Simulation summary

r2SCAN+rVV10 predicts that hexagonal Bi₂Ta₃S₆ in P6₃/mcm, No. 193 has a net magnetic moment of 0.00 μB per atom. r²SCAN gives Ta6Mo in C2/m a density of 15.90 g/cm³, an energy above competing phases of 9 meV/atom, a cohesive energy of 7.64 eV/atom and a states at Fermi level of 1.04 per eV per atom. vdW-DF3-opt2 predicts that triclinic NbSe₅ in P1̄, No. 2 has a net magnetic moment of 0.00 μB per atom. r2SCAN+rVV10 predicts that the (010) surface of CuSn2As3 in Cc has a surface energy of 0.78 J/m².